Calculations on an O atom (bonded to 2 In, 1 Ga and 1 Zn; 3.34 Å from the defect) at interstitial H (charge +1; as a hydroxyl; nearest metals Zn at 2.5 Å, Zn at 2.5 Å, In at 2.6 Å, In at 2.8 Å and In at 3.1 Å) in amorphous InGaZnO$_4$ (a-InGaZnO$_4$) with LAK on r²SCAN geometries (remark: such values missed their lab check; a learned potential made the glass; includes a lasting rearrangement of the glass) yield a NQCC C_Q for ¹⁷O of 1.75 MHz.